First-principles data

| formula | symmetry | case | method | strain along the (001) plane normal [%] |
|---|---|---|---|---|
| HfGeTi2O8 | Pmm2, #25 | -2% biaxial strain in the (001) plane | r²SCAN+rVV10 | 3.755 |
| RhCuAl2 | P4/mmm | -1% biaxial strain in the (001) plane | PBEsol | 1.381 |